DFT results

Task: estimate the r2SCAN+rVV10 result for monoclinic (P21/c) HfO2 with Gd on 12.5% of the cation sites, Ti on 6.25% of the cation sites and compensating vacancies on 3.12% of the O sites (stress-free, one quasi-random Hf26Gd4Ti2O62 cell).
Answer: effective coordination number of Gd 6.4, mean bond length of Gd 2.283 Å, effective coordination number of Hf 6.5, mean bond length of Hf 2.123 Å, effective coordination number of Ti 5.3 and mean bond length of Ti 1.957 Å

Q: What does r2SCAN+rVV10 give for the tetragonal polymorph of HfO$_2$ (P42/nmc) with 12.5% of its cation sites taken by Gd and 12.5% by Nb (fully relaxed, single Hf$_{24}$Gd$_4$Nb$_4$O$_{64}$ SQS)?
A: The effective coordination number of Gd is 7.8, the mean bond length of Gd is 2.344 Å, the effective coordination number of Hf is 6.7, the mean bond length of Hf is 2.140 Å, the effective coordination number of Nb is 4.3 and the mean bond length of Nb is 1.917 Å.

Task: estimate the r2SCAN+rVV10 result for polar orthorhombic (Pca21) Hf0.5Zr0.5O2 with Gd on 6.25% of the cation sites and compensating vacancies on 1.56% of the O sites (clamped to the polar phase's (001) plane at -1% biaxial strain, in its own lowest orientation, one quasi-random Hf15Zr15Gd2O63 cell).
Answer: effective coordination number of Gd 6.4, mean bond length of Gd 2.286 Å, effective coordination number of Hf 6.7, mean bond length of Hf 2.124 Å, effective coordination number of Zr 6.6 and mean bond length of Zr 2.134 Å

Task: estimate the r2SCAN+rVV10 result for polar orthorhombic HfO$_2$ (space group 29) with cation-site Gd at 12.5% and compensating O vacancies on 3.12% of the O sublattice (fully relaxed, single Hf$_{28}$Gd$_4$O$_{62}$ SQS).
Answer: effective coordination number of Gd 6.8, mean bond length of Gd 2.317 Å, effective coordination number of Hf 6.5, mean bond length of Hf 2.125 Å, effective coordination number of O 3.3 and mean bond length of O 2.138 Å

Q: What does r2SCAN+rVV10 give for Pbcn-phase HfO$_2$ with Gd and Nb substituting 6.25% and 6.25% of the cations, respectively (fully relaxed, single Hf$_{28}$Gd$_2$Nb$_2$O$_{64}$ SQS)?
A: The effective coordination number of Gd is 5.8, the mean bond length of Gd is 2.257 Å, the effective coordination number of Hf is 5.8, the mean bond length of Hf is 2.080 Å, the effective coordination number of Nb is 5.5 and the mean bond length of Nb is 1.982 Å.

Q: What does r2SCAN+rVV10 give for Hf$_{0.5}$Zr$_{0.5}$O$_2$:Gd,Ga (P21/c monoclinic), Gd on 3.12% and Ga on 3.12% of cation sites, compensating vacancies on 1.56% of O sites (fully relaxed, single Hf$_{15}$Zr$_{15}$GdGaO$_{63}$ SQS)?
A: The effective coordination number of Gd is 6.8, the mean bond length of Gd is 2.280 Å, the effective coordination number of Hf is 6.7, the mean bond length of Hf is 2.129 Å, the effective coordination number of Zr is 6.6 and the mean bond length of Zr is 2.133 Å.

Q: What does r2SCAN+rVV10 give for the tetragonal polymorph of ZrO$_2$ (P42/nmc) with 6.25% of its cation sites taken by Gd and 6.25% by Ta (fully relaxed, single Zr$_{28}$Gd$_2$Ta$_2$O$_{64}$ SQS)?
A: The effective coordination number of Gd is 7.8, the mean bond length of Gd is 2.337 Å, the effective coordination number of Zr is 6.6, the mean bond length of Zr is 2.153 Å, the effective coordination number of Ta is 4.8 and the mean bond length of Ta is 1.957 Å.

Task: estimate the r2SCAN+rVV10 result for polar orthorhombic Hf$_{0.5}$Zr$_{0.5}$O$_2$ (space group 29) with cation-site Gd at 12.5% and compensating O vacancies on 3.12% of the O sublattice ((001) thin film under 0% biaxial strain, one quasirandom Hf$_{14}$Zr$_{14}$Gd$_4$O$_{62}$ supercell).
Answer: effective coordination number of Gd 6.8, mean bond length of Gd 2.320 Å, effective coordination number of Hf 6.5, mean bond length of Hf 2.122 Å, effective coordination number of Zr 6.6 and mean bond length of Zr 2.144 Å